DFT results

B2 NiMn (Pm3̄m, no. 221), uniaxial [110] strain of -1.6% by rSCAN => electronic DOS in a window of about ±0.2 eV centered on the Fermi energy 0.492 states/eV per atom, ⟨vF⟩ 4.419 10⁵ m/s, spin polarization ratio near the Fermi energy -35.59 %, largest single-site spin moment (m_max) 3.829 μB
Pt2Mo-type MoNi₂ (Immm, no. 71), (001)-plane biaxial strain: -4.5% by r2SCAN-L => electronic DOS in a window of about ±0.2 eV centered on the Fermi energy 0.660 states/eV per atom, ⟨vF⟩ 4.010 10⁵ m/s, strain energy per atom 68.51 meV/atom, average in-plane stress (tensile positive) -19.59 GPa
Co4PtNi (P6/mmm), at 9 GPa by BLYP => electronic DOS in a window of about ±0.2 eV centered on the Fermi energy 1.126 states/eV per atom, spin polarization ratio near the Fermi energy -78.06 %, largest single-site spin moment (m_max) 1.707 μB
CaGe₂Si₂ (P6₃/mmc, no. 194) by r²SCAN (remark: doubtful) => electronic DOS in a window of about ±0.2 eV centered on the Fermi energy 0.272 states/eV per atom
Sc₂SiGe (Amm2, no. 38), +3.38% [010]/[001] shear strain by GGA-PBEsol => electronic DOS in a window of about ±0.2 eV centered on the Fermi energy 0.512 states/eV per atom, ⟨vF⟩ 4.363 10⁵ m/s, strain energy per atom 3.929 meV/atom, tangential stress 2.046 GPa
Pt₈AgAu (P2/m, no. 10) by HSE => electronic DOS in a window of about ±0.2 eV centered on the Fermi energy 0.844 states/eV per atom
orthorhombic PtSi, (100)-plane biaxial strain: +1.5% by LDA => electronic DOS in a window of about ±0.2 eV centered on the Fermi energy 0.238 states/eV per atom, strain energy per atom 6.435 meV/atom, average in-plane stress (tensile positive) 4.390 GPa
AgSbSe (C2/m) by LDA => electronic DOS in a window of about ±0.2 eV centered on the Fermi energy 0.206 states/eV per atom
VSe (P6₃/mmc, no. 194), uniaxial [0001] strain of +2% by BLYP (remark: not the ground state) => electronic DOS in a window of about ±0.2 eV centered on the Fermi energy 0.587 states/eV per atom, ⟨vF⟩ 1.888 10⁵ m/s, spin polarization ratio near the Fermi energy 66.62 %, largest single-site spin moment (m_max) 2.813 μB, strain energy per atom 1.136 meV/atom, tension-positive uniaxial stress 1.453 GPa
CaPdGa2Si (Imm2) by HSE12+SOC => electronic DOS in a window of about ±0.2 eV centered on the Fermi energy 0.239 states/eV per atom
SrPb₂Bi (P4/mmm, no. 123), (110)-plane biaxial strain: -1.6% by LDA => electronic DOS in a window of about ±0.2 eV centered on the Fermi energy 0.567 states/eV per atom, ⟨vF⟩ 6.151 10⁵ m/s, strain energy per atom 4.241 meV/atom, average in-plane stress (tensile positive) -1.409 GPa
CeFeGe3 (I4mm), +1% uniaxial strain along [001] by r²SCAN (remark: doubtful: the average over energy may be far from the value at the Fermi level itself, and can even change the other way) => electronic DOS in a window of about ±0.2 eV centered on the Fermi energy 0.856 states/eV per atom